Calculated properties

gaseous SbCl2(NMe2)⁺, doublet, cation of: dichloro(dimethylamido)antimony; ωB97X-D3(BJ); zero-point vibrational energy (ZPVE): 2.269 eV
gaseous AlH(OiPr)⁻, singlet, anion of: hydrido(isopropoxo)aluminium; ωB97X-D3(BJ); zero-point vibrational energy (ZPVE): 2.795 eV
gaseous IrO2F⁻, doublet, anion of: fluorodioxoiridium; ωB97X-D3(BJ); zero-point vibrational energy (ZPVE): 0.194 eV
gaseous GeH2Br⁻, singlet, anion of: bromogermyl radical; ωB97X-D3(BJ); zero-point vibrational energy (ZPVE): 0.376 eV
gaseous WSCl4⁻, doublet, anion of: tetrachlorosulfidotungsten; ωB97X-D3(BJ); zero-point vibrational energy (ZPVE): 0.185 eV; lowest harmonic wavenumber ν̃_min: 54 1/cm; highest harmonic frequency: 588 1/cm
gaseous GaH2Me⁺, doublet, cation of: dihydrido(methyl)gallium; ωB97X-D3(BJ); zero-point vibrational energy (ZPVE): 1.267 eV; highest harmonic frequency: 3264 1/cm
gaseous SiCl3(NSi2H6)⁺, doublet, cation of: trichloro(disilylamino)silane; ωB97X-D3(BJ); zero-point vibrational energy (ZPVE): 1.713 eV
gaseous AlHMe2⁻, doublet, anion of: hydridodimethylaluminium (DMAH); ωB97X-D3(BJ) (remark: the ion is at best metastable); zero-point vibrational energy (ZPVE): 2.064 eV
gaseous Ni(NH3)⁺, doublet, cation of: amminenickel; ωB97X-D3(BJ); zero-point vibrational energy (ZPVE): 1.055 eV; lowest harmonic wavenumber ν̃_min: 393 1/cm; highest harmonic frequency: 3567 1/cm
gaseous SnBr3, name: tin tribromide; ωB97X-D3(BJ); zero-point vibrational energy (ZPVE): 0.063 eV
gaseous GaBr3(NHMe2), name: tribromo(dimethylamine)gallium; ωB97X-D3(BJ); zero-point vibrational energy (ZPVE): 2.718 eV
gaseous [InF3]2, name: indium trifluoride dimer; ωB97X-D3(BJ); zero-point vibrational energy (ZPVE): 0.331 eV; lowest harmonic wavenumber ν̃_min: 30 1/cm; highest harmonic frequency: 661 1/cm